DFT results

compound & case & method & remark & result \\
\hline
wurtzite GaN with In on 8.33% of the cation sites & (0001) film at +1% biaxial strain, one quasi-random Ga44In4N48 cell, single domain & DFT (PBEsol) & not checked against measurements & e$_{33}$ 0.91 C/m2; e$_{31}$ -0.35 C/m2; e$_{15}$ -0.25 C/m2; effective piezoelectric stress coefficient e$_{31}$,f of a clamped film -0.59 C/m2 \\
polar orthorhombic (Pca21) Hf0.5Zr0.5O2 with C on 3.12% of the cation sites & stress-free, one quasi-random Zr16Hf15CO64 cell, single domain, axis 1 the long one and 3 along the polarization as counted from fluorite & DFT (PBEsol) & not checked against measurements & e$_{33}$ -1.09 C/m2; e$_{31}$ -1.37 C/m2; e$_{32}$ -1.36 C/m2; e$_{15}$ -0.23 C/m2; e$_{24}$ 0.59 C/m2 \\
ZrO$_2$:Zn (Pca2₁, 3.12% cation-site substitution, 1.56% of O sites vacant for charge balance) & coherently strained (111) film, 0% biaxial, disorder represented by one Zr$_{31}$ZnO$_{63}$ quasirandom cell, single ferroelectric domain, 1-axis long, 3-axis parallel to the fluorite-referenced polarization & r²SCAN+rVV10 & not checked against measurements & e$_{33}$ -1.55 C/m2; e$_{31}$ -1.67 C/m2; e$_{32}$ -1.94 C/m2; e$_{15}$ -0.23 C/m2; e$_{24}$ 0.67 C/m2 \\
La,Ta-codoped polar orthorhombic HfO$_2$ (Pca2₁) with 6.25% La and 6.25% Ta on the cation sites & coherently strained (001) film, 0% biaxial, disorder represented by one Hf$_{28}$La$_2$Ta$_2$O$_{64}$ quasirandom cell, single ferroelectric domain, 1-axis long, 3-axis parallel to the fluorite-referenced polarization & DFT (r2SCAN) & not checked against measurements & e$_{33}$ -1.45 C/m2; e$_{31}$ -2.19 C/m2; e$_{32}$ -1.48 C/m2; e$_{15}$ -0.34 C/m2; e$_{24}$ 0.65 C/m2 \\
wz-Al$_{0.67}$Sc$_{0.33}$N alloyed with P at an anion fraction of 4.17% & fully relaxed, single Al$_{32}$Sc$_{16}$P$_2$N$_{46}$ SQS, single domain & DFT (r2SCAN) & not checked against measurements & e$_{33}$ 2.05 C/m2; e$_{31}$ -0.60 C/m2; e$_{15}$ -0.23 C/m2; effective piezoelectric stress coefficient e$_{31}$,f of a clamped film -1.64 C/m2 \\
polar orthorhombic (Pca21) HfO2 with Er on 6.25% of the cation sites and compensating vacancies on 1.56% of the O sites & (001) film at 0% biaxial strain, one quasi-random Hf30Er2O63 cell, single domain, axis 1 the long one and 3 along the polarization as counted from fluorite & DFT-LDA & not checked against measurements & e$_{33}$ -1.38 C/m2; e$_{31}$ -1.02 C/m2; e$_{32}$ -1.29 C/m2; e$_{15}$ -0.11 C/m2; e$_{24}$ 0.68 C/m2 \\
wurtzite AlN with La on 16.7% of the cation sites, with the dopants confined to every second basal plane & stress-free, Al40La8N48 cell, single domain & DFT (r2SCAN) & not checked against measurements & e$_{33}$ 1.06 C/m2; e$_{31}$ -0.46 C/m2; e$_{15}$ -0.55 C/m2; effective piezoelectric stress coefficient e$_{31}$,f of a clamped film -0.79 C/m2 \\
Pca2₁ HfO$_2$ with 6.25% Si on the cation sites & coherently strained (001) film, -3% biaxial, disorder represented by one Hf$_{30}$Si$_2$O$_{64}$ quasirandom cell, single ferroelectric domain, 1-axis long, 3-axis parallel to the fluorite-referenced polarization & DFT (PBEsol) & not checked against measurements; functionals disagree widely & e$_{33}$ 0.10 C/m2 \\